{"compound": "ZrCuGa", "space_group": "Imm2", "system": "neutral Ga-site vacancy, 24-site supercell", "method": "HSE12s", "electronic density of states near the Fermi level (within about 0.4 eV) [states/eV per atom]": 0.573}